Calculated properties

According to LDA, wurtzite-type ZnO ((0001)-oriented film at -2% epitaxial strain, biaxial, uniform switching through the hexagonal layered (h-BN-type) phase) has a spontaneous polarization (half the charge switched along c) of 97.3 μC/cm².
At the LDA level, wurtzite GaN with In on 33.3% of the cation sites ((0001) film at -2% biaxial strain, one quasi-random Ga32In16N48 cell, single domain) (remark: not checked against measurements) shows an elastic constant C11 of 332 GPa, an elastic constant C12 of 155 GPa, an elastic constant C13 of 112 GPa, an elastic constant C33 of 376 GPa and an elastic constant C44 of 72 GPa.
According to r2SCAN, the Co interstitial (Coᵢ) in α-alumina (overall spin moment 0 μB when the defect charge is -1, 1 μB when it is -2) (remark: a lower electronic state was found; one vibration describes it poorly; one charge would lose its carrier to a band; such values missed their lab check) has a Huang Rhys factor (charge -1, from the geometry of charge -2) of 92, an effective phonon energy (charge -1, along the -1/-2 configuration coordinate) of 34 meV, an effective phonon energy (charge -2, along the -1/-2 configuration coordinate) of 38 meV and an emission width at 0 K (hole capture at charge -2) of 0.56 eV.
According to PBEsol ΔSCF on r²SCAN+rVV10 geometries, a C atom (in C5H5Mg; bonded to H and 2 C) of reacted MgCp2 (split into C5H5Mg (on O and Zn) and C5H5 (on In)) on bare non-crystalline InGaZnO₄ (adsorbed at an areal density of 0.86/nm²) (remark: its lab check passed, but had no case like this; one small patch, and a learned potential made the glass; other products may be lower) has a core-level C 1s binding energy (from the vacuum level of the adsorbate-free surface, calibrated to one measured line) of 289.90 eV.